First-principles data

At the r2SCAN level, Mg$_{2}$ZrZn$_{9}$ in R$\bar{3}$m shows a shortest Zn–Zn distance of 2.53 Å, a shortest Mg–Zn distance of 2.92 Å and a shortest Zr–Zn distance of 2.97 Å. At the r²SCAN+rVV10 level, Rb3Bi2UTe6 in C2/m shows a shortest Bi–Te distance of 3.16 Å, a shortest U–Te distance of 3.19 Å and a shortest Rb–Te distance of 3.62 Å. At the r2SCAN level, Cu5Zn7Ga in Imm2 shows a shortest Cu–Zn distance of 2.40 Å, a shortest Cu–Ga distance of 2.47 Å and a shortest Zn–Zn distance of 2.62 Å. At the r²SCAN+rVV10 level, KCuAuBr6 in P1 shows a shortest Cu–Br distance of 2.35 Å, a shortest Au–Br distance of 2.43 Å and a shortest K–Br distance of 3.17 Å. At the r2SCAN level, LaAu$_{3}$Sn in Cmcm shows a shortest Au–Au distance of 2.72 Å, a shortest Au–Sn distance of 2.77 Å and a shortest La–Au distance of 3.24 Å. At the r²SCAN+U level, KPu$_{4}$Cl$_{12}$ in Im$\bar{3}$ shows a shortest Pu–Cl distance of 2.77 Å and a shortest K–Cl distance of 3.56 Å. According to r²SCAN+rVV10, TlBeCl$_{3}$ in C2/m has a shortest Be–Cl distance of 1.98 Å and a shortest Tl–Cl distance of 3.21 Å. At the r²SCAN+U level, KLiPuBr$_{6}$ in P$\bar{3}$1c shows a shortest Li–Br distance of 2.76 Å, a shortest Pu–Br distance of 2.77 Å and a shortest K–Br distance of 3.29 Å.